* [Cd(C2H3O2)(H2O)5]+ (solvent: water), octahedral, singlet, ligand bound by 1 carboxyl O; ligand, in any protonation state: acetate: ωB97M-V/SMD//B3LYP-D4 with 12 explicit outer waters net IAO charge on the outer-sphere waters 0.30 e
* uncharged aqueous species [MoO2(C3H5O3)(OH)(H2O)], octahedral, singlet, ligand bound by 1 alcohol O and 1 carboxyl O, protonated at carboxyl O; ligand, in any protonation state: L-lactate: ωB97M-V/SMD//B3LYP-D4 with 12 explicit outer waters net IAO charge on the outer-sphere waters 0.15 e
* uncharged aqueous species [Y(HO2)2(OH)(H2O)3], dodecahedral, singlet, ligand bound by 2 O and 2 OH, protonated at coordinated O ×2; ligand, in any protonation state: peroxide: ωB97M-V/SMD//B3LYP-D4 with 12 explicit outer waters net IAO charge on the outer-sphere waters -0.09 e
* aqueous [Co(C2H7NO)2(H2O)2]²⁺, octahedral, quartet, ligand bound by 2 alcohol OH and 2 amine N, protonated at coordinated alcohol O ×2; ligand, in any protonation state: ethanolamine: ωB97M-V/SMD//B3LYP-D4 with 12 explicit outer waters net IAO charge on the outer-sphere waters 0.30 e